RbKSb2S4 (space group C2) (+1.6% biaxial strain in the (001) plane) was studied in DFT (PBEsol), where its E_strain equals 1.372 meV atom⁻¹ and its ⟨σ_∥⟩ (tension positive) equals 0.434 GPa.
Ti2CoPb (space group F-43m) was studied in SevenNet-0 (machine-learned potential), where its mean atomic volume equals 16.7 Å3/atom.
rhombohedral aluminum gallium tin iodide AlGaSnI₆ (space group No. 146) was studied in PBEsol+D3(BJ), where its mean atomic volume equals 35.4 Å3/atom.
monoclinic Ca₂Tl₃Al intermetallic (space group No. 8) was studied in DFT (PBEsol), where its formation energy equals -0.30 eV per atom.